First-principles data

a dielectric-dependent hybrid + SOC predicts that the interface of SrSnO₃ with AgNbO₃ (substrate: GdScO₃(001)) has a hole barrier from SrSnO₃ into AgNbO₃ of -1.39 eV, a calculated bandgap of SrSnO₃ of 4.50 eV and a calculated bandgap of AgNbO₃ of 2.27 eV.

a dielectric-dependent hybrid + SOC predicts that β-In0.25Ga1.75O3/β-AlGaO3 on β-Al0.5Ga1.5O3(010) (remark: this method failed a lab check: barrier for holes) has a hole barrier from β-In₀.₂₅Ga₁.₇₅O₃ into β-AlGaO₃ of -0.0184 eV.

a dielectric-dependent hybrid + SOC gives β-In0.25Ga1.75O3/β-Al1.25In0.5Ga0.25O3 on β-Al0.25In0.25Ga1.5O3(−201) (remark: this method failed a lab check: barrier for holes) a hole barrier from β-In₀.₂₅Ga₁.₇₅O₃ into β-Al₁.₂₅In₀.₅Ga₀.₂₅O₃ of 0.0963 eV.

HSE06 + SOC predicts that Al0.1875Ga0.8125N/AlN on Al0.5625Ga0.4375N(10−10) (remark: this method failed a lab check: barrier for holes) has a hole barrier from Al₀.₁₈₇₅Ga₀.₈₁₂₅N into AlN of 0.742 eV.

a dielectric-dependent hybrid + SOC gives the interface of β-Al₀.₂₅In₀.₅Ga₁.₂₅O₃ with β-AlIn₀.₂₅Ga₀.₇₅O₃ (substrate: β-Al₀.₇₅In₀.₅Ga₀.₇₅O₃(2̄01)) (remark: this method failed a lab check: barrier for holes) a hole barrier from β-Al₀.₂₅In₀.₅Ga₁.₂₅O₃ into β-AlIn₀.₂₅Ga₀.₇₅O₃ of 0.393 eV.

a dielectric-dependent hybrid + SOC predicts that the interface of β-Al₀.₅Ga₁.₅O₃ with β-Al₁.₅In₀.₂₅Ga₀.₂₅O₃ (substrate: β-Al₁.₅Ga₀.₅O₃(010)) (remark: this method failed a lab check: barrier for holes) has a hole barrier from β-Al₀.₅Ga₁.₅O₃ into β-Al₁.₅In₀.₂₅Ga₀.₂₅O₃ of 0.319 eV.

HSE06 + SOC gives the interface of In₀.₄₃₇₅Ga₀.₅₆₂₅P₀.₃₁₂₅Sb₀.₆₈₇₅ with InAs₀.₀₆₂₅P₀.₉₃₇₅ (substrate: InAs₀.₀₆₂₅P₀.₉₃₇₅(001)) a hole barrier from In₀.₄₃₇₅Ga₀.₅₆₂₅P₀.₃₁₂₅Sb₀.₆₈₇₅ into InAs₀.₀₆₂₅P₀.₉₃₇₅ of 1.05 eV and a calculated bandgap of InAs₀.₀₆₂₅P₀.₉₃₇₅ of 1.30 eV.

HSE06 + SOC gives the interface of AlAs₀.₆₂₅P₀.₃₇₅ with ZnSe (substrate: Ge(110)) a hole barrier from AlAs₀.₆₂₅P₀.₃₇₅ into ZnSe of 0.376 eV, a calculated bandgap of AlAs₀.₆₂₅P₀.₃₇₅ of 1.99 eV and a calculated bandgap of ZnSe of 2.32 eV.

HSE06 + SOC gives the interface of In₀.₂₅Al₀.₁₂₅Ga₀.₆₂₅N with AlN (substrate: Al₀.₁₈₇₅Ga₀.₈₁₂₅N(0001)) (remark: this method failed a lab check: barrier for holes) a hole barrier from In₀.₂₅Al₀.₁₂₅Ga₀.₆₂₅N into AlN of 0.798 eV.

a dielectric-dependent hybrid + SOC gives β-Ga2O3/β-Al0.25Ga1.75O3 on β-AlGaO3(010) (remark: this method failed a lab check: barrier for holes) a hole barrier from β-Ga₂O₃ into β-Al₀.₂₅Ga₁.₇₅O₃ of -0.0127 eV.

a dielectric-dependent hybrid + SOC predicts that the interface of β-Al₀.₅In₀.₂₅Ga₁.₂₅O₃ with β-Al₁.₂₅In₀.₅Ga₀.₂₅O₃ (substrate: β-Al₁.₂₅In₀.₅Ga₀.₂₅O₃(2̄01)) (remark: this method failed a lab check: barrier for holes) has a hole barrier from β-Al₀.₅In₀.₂₅Ga₁.₂₅O₃ into β-Al₁.₂₅In₀.₅Ga₀.₂₅O₃ of 0.0720 eV.

a dielectric-dependent hybrid + SOC predicts that the interface of β-In₀.₂₅Ga₁.₇₅O₃ with β-Al₁.₂₅Ga₀.₇₅O₃ (substrate: β-Al₀.₂₅Ga₁.₇₅O₃(010)) (remark: this method failed a lab check: barrier for holes) has a hole barrier from β-In₀.₂₅Ga₁.₇₅O₃ into β-Al₁.₂₅Ga₀.₇₅O₃ of 0.0272 eV.

a dielectric-dependent hybrid + SOC gives the interface of β-Al₀.₂₅In₀.₂₅Ga₁.₅O₃ with β-Al₀.₅In₀.₂₅Ga₁.₂₅O₃ (substrate: β-Al₀.₅In₀.₂₅Ga₁.₂₅O₃(2̄01)) (remark: this method failed a lab check: barrier for holes) a hole barrier from β-Al₀.₂₅In₀.₂₅Ga₁.₅O₃ into β-Al₀.₅In₀.₂₅Ga₁.₂₅O₃ of -0.0467 eV.

HSE06 + SOC predicts that Ge/Al0.5625Ga0.4375As0.625P0.375 on GaAs(110) has a hole barrier from Ge into Al₀.₅₆₂₅Ga₀.₄₃₇₅As₀.₆₂₅P₀.₃₇₅ of 1.07 eV, a calculated bandgap of Ge of 0.711 eV and a calculated bandgap of Al₀.₅₆₂₅Ga₀.₄₃₇₅As₀.₆₂₅P₀.₃₇₅ of 1.97 eV.

a dielectric-dependent hybrid + SOC predicts that the interface of PbGeO₃ with NaSbO₃ (substrate: NaSbO₃(001)) has a hole barrier from PbGeO₃ into NaSbO₃ of 1.77 eV, a calculated bandgap of PbGeO₃ of 0.827 eV and a calculated bandgap of NaSbO₃ of 3.82 eV.

HSE06 + SOC gives the interface of Ge with Hg₀.₅Zn₀.₅S (substrate: Ge(110)) a hole barrier from Ge into Hg₀.₅Zn₀.₅S of 1.49 eV, a calculated bandgap of Ge of 0.716 eV and a calculated bandgap of Hg₀.₅Zn₀.₅S of 1.57 eV.

a dielectric-dependent hybrid + SOC predicts that the interface of Sr₀.₅Pb₀.₅TiO₃ with NaSbO₃ (substrate: LSAT(001)) has a hole barrier from Sr₀.₅Pb₀.₅TiO₃ into NaSbO₃ of 2.25 eV, a calculated bandgap of Sr₀.₅Pb₀.₅TiO₃ of 2.41 eV and a calculated bandgap of NaSbO₃ of 3.63 eV.

HSE06 + SOC predicts that the interface of Ge with GaAs₀.₅Sb₀.₅ (substrate: In₀.₂₅Ga₀.₇₅As(110)) has a hole barrier from Ge into GaAs₀.₅Sb₀.₅ of 0.122 eV, a calculated bandgap of Ge of 0.340 eV and a calculated bandgap of GaAs₀.₅Sb₀.₅ of 0.848 eV.

a dielectric-dependent hybrid + SOC gives the interface of β-Ga₂O₃ with β-Al₀.₂₅Ga₁.₇₅O₃ (substrate: β-Al₀.₂₅Ga₁.₇₅O₃(2̄01)) (remark: this method failed a lab check: barrier for holes) a hole barrier from β-Ga₂O₃ into β-Al₀.₂₅Ga₁.₇₅O₃ of -0.00447 eV.

a dielectric-dependent hybrid + SOC gives the interface of β-Al₀.₂₅In₀.₂₅Ga₁.₅O₃ with β-AlIn₀.₅Ga₀.₅O₃ (substrate: β-AlIn₀.₅Ga₀.₅O₃(010)) (remark: this method failed a lab check: barrier for holes) a hole barrier from β-Al₀.₂₅In₀.₂₅Ga₁.₅O₃ into β-AlIn₀.₅Ga₀.₅O₃ of 0.106 eV.

a dielectric-dependent hybrid + SOC predicts that the interface of NaTaO₃ with AgTaO₃ (substrate: SrTiO₃(001)) has a hole barrier from NaTaO₃ into AgTaO₃ of -0.914 eV, a calculated bandgap of NaTaO₃ of 4.45 eV and a calculated bandgap of AgTaO₃ of 3.28 eV.

a dielectric-dependent hybrid + SOC gives the interface of CaZrO₃ with SrTiO₃ (substrate: SrTiO₃(001)) a hole barrier from CaZrO₃ into SrTiO₃ of -0.719 eV, a calculated bandgap of CaZrO₃ of 6.23 eV and a calculated bandgap of SrTiO₃ of 3.45 eV.

HSE06 + SOC gives the interface of GaAs with MgS₀.₈₁₂₅Se₀.₁₈₇₅ (substrate: GaAs(110)) a hole barrier from GaAs into MgS₀.₈₁₂₅Se₀.₁₈₇₅ of 2.33 eV, a calculated bandgap of GaAs of 1.30 eV and a calculated bandgap of MgS₀.₈₁₂₅Se₀.₁₈₇₅ of 4.12 eV.

a dielectric-dependent hybrid + SOC predicts that β-Al0.5Ga1.5O3/β-Al1.5Ga0.5O3 on β-Al0.5Ga1.5O3(−201) (remark: this method failed a lab check: barrier for holes) has a hole barrier from β-Al₀.₅Ga₁.₅O₃ into β-Al₁.₅Ga₀.₅O₃ of 0.351 eV.